With hybrid DFT (HSE06), we obtain for triclinic AgBrCl6 (P-1) a computed smallest direct gap of 1.55 eV and a computed band gap with SOC of 1.52 eV. With hybrid DFT (HSE06), we obtain for trigonal RbWAsO6 (P312) a computed smallest direct gap of 3.39 eV, a computed band gap with SOC of 3.36 eV and a computed lowest direct bandgap including spin-orbit interaction of 3.37 eV. Calculations on monoclinic Sc2VTe4 (Cm) with hybrid DFT (HSE06) yield a computed smallest direct gap of 0.96 eV. With hybrid DFT (HSE06), we obtain for trigonal RbTlCr2O8 (P-3) a computed smallest direct gap of 3.59 eV, a computed band gap with SOC of 3.46 eV and a computed lowest direct bandgap including spin-orbit interaction of 3.58 eV. Calculations on Ba2LaMnTe5 (Cmc21) with hybrid DFT (HSE06) yield a computed smallest direct gap of 0.74 eV and a computed band gap with SOC of 0.65 eV. With hybrid DFT (HSE06), we obtain for orthorhombic LiEr2(SO4)2F3 (Pbcn) (remark: 4f levels left out) a computed smallest direct gap of 8.22 eV. With hybrid DFT (HSE06), we obtain for rhombohedral AgFe(CO3)2 (R-3) a computed smallest direct gap of 2.69 eV. Calculations on monoclinic CsGaPu2Cl8 (P2/m) with hybrid DFT (HSE06) yield a computed smallest direct gap of 3.17 eV. Calculations on rhombohedral RbHoSe2 (R-3m) with hybrid DFT (HSE06) (remark: 4f levels left out) yield a computed smallest direct gap of 3.60 eV. Calculations on monoclinic EuHfGe2O7 (C2) with hybrid DFT (HSE06) yield a computed smallest direct gap of 1.48 eV. With hybrid DFT (HSE06), we obtain for monoclinic C5H12F5N2P (Cc) a computed smallest direct gap of 5.02 eV and a computed band gap with SOC of 4.94 eV. With hybrid DFT (HSE06), we obtain for trigonal ZnO (P3m1) a computed smallest direct gap of 2.45 eV and a computed band gap with SOC of 2.43 eV. In the lab, ZnO (P63mc) shows a band gap of 3.2 eV (bulk). In the lab, ZnO (phase not stated) shows a band gap of 3.35 eV (bulk literature value). With hybrid DFT (HSE06), we obtain for rhombohedral TlAcI (R-3m) a computed smallest direct gap of 0.78 eV, a computed band gap with SOC of 0.47 eV and a computed lowest direct bandgap including spin-orbit interaction of 0.58 eV. Calculations on trigonal SrV2F6 (P-31m) with r²SCAN+U yield a computed smallest direct gap of 2.67 eV. Calculations on rhombohedral TlNpBr6 (R-3) with hybrid DFT (HSE06) yield a computed smallest direct gap of 1.51 eV. Calculations on rhombohedral Li4SrP2 (R-3m) with hybrid DFT (HSE06) yield a computed smallest direct gap of 2.47 eV and a computed band gap with SOC of 1.64 eV. With hybrid DFT (HSE06), we obtain for HgS (P63/m) a computed smallest direct gap of 0.65 eV, a computed band gap with SOC of 0.65 eV and a computed lowest direct bandgap including spin-orbit interaction of 0.65 eV. As measured, HgS (cinnabar (alpha), P3121) has a band gap of 2.1 eV (direct). As measured, HgS (α, P3121) has a band gap of 2.03 eV (direct). Calculations on Cs2NaTi3F12 (R-3m) with hybrid DFT (HSE06) yield a computed smallest direct gap of 3.19 eV. Calculations on Cs3AgMg2Br8 (P-3m1) with hybrid DFT (HSE06) yield a computed smallest direct gap of 4.49 eV and a computed band gap with SOC of 4.34 eV. With hybrid DFT (HSE06), we obtain for RbCuMnSe2 (I-4m2) a computed smallest direct gap of 2.63 eV. With hybrid DFT (HSE06), we obtain for monoclinic C6H7N3 (P2_1/c) a computed smallest direct gap of 4.23 eV and a computed band gap with SOC of 4.22 eV. With hybrid DFT (HSE06), we obtain for hexagonal LaInS2 (P6_3/mmc) a computed smallest direct gap of 2.40 eV and a computed band gap with SOC of 1.94 eV. With hybrid DFT (HSE06), we obtain for monoclinic C8H16N2S4 (P2_1/c) a computed smallest direct gap of 4.32 eV and a computed band gap with SOC of 4.27 eV. Calculations on CaMg5Se6 (C2/m) with hybrid DFT (HSE06) yield a computed smallest direct gap of 3.37 eV, a computed band gap with SOC of 2.89 eV and a computed lowest direct bandgap including spin-orbit interaction of 3.23 eV. With hybrid DFT (HSE06), we obtain for monoclinic CeAsO4 (P2_1/c) a computed smallest direct gap of 4.21 eV. With hybrid DFT (HSE06), we obtain for monoclinic MgPaBr6 (C2/m) a computed smallest direct gap of 3.24 eV. Calculations on trigonal KSrPmBr6 (P-31c) with r²SCAN+rVV10 (remark: 4f levels left out) yield a computed smallest direct gap of 4.80 eV. With hybrid DFT (HSE06), we obtain for monoclinic K2PaIr3O12 (C2) a computed smallest direct gap of 0.65 eV. With hybrid DFT (HSE06), we obtain for monoclinic C14H12O2Se (C2/c) a computed smallest direct gap of 5.01 eV and a computed band gap with SOC of 4.97 eV. Calculations on triclinic C14H8N2O6U (P-1) with hybrid DFT (HSE06) yield a computed smallest direct gap of 2.79 eV, a computed band gap with SOC of 2.66 eV and a computed lowest direct bandgap including spin-orbit interaction of 2.78 eV. Calculations on tetragonal LiNH2 with GW (G0W0@r²SCAN) yield a computed smallest direct gap of 6.82 eV, a quasiparticle weight at the valence band maximum of 0.80 and a quasiparticle renormalization factor Z at the CBM of 0.85. Calculations on triclinic C16H18ClNO (P-1) with r²SCAN+rVV10 yield a computed smallest direct gap of 2.97 eV.